First-principles data

Crystal  Symmetry  System  Theory  Remark  Result
ordered Sc0.5Al0.25In0.25N  Pmm2  O substituting for N (O_N) (site 2 of 4), 1 in 16  DFT-LDA  doubtful: the cells may differ in a second way, such as a distortion that only some of them made, so their differences needn't come from the stated change  lattice parameter a 3.100 angstrom; b-axis length 4.448 angstrom; c 6.187 angstrom; average distance from the dopant site to its 6 nearest neighbors 2.266 angstrom; ΔV/V (per-atom volumes) -0.004 %
Si7Ge  R3  -  r2SCAN meta-GGA  -  DOS near E_F (about ±0.4 eV) 0.077 states/eV per atom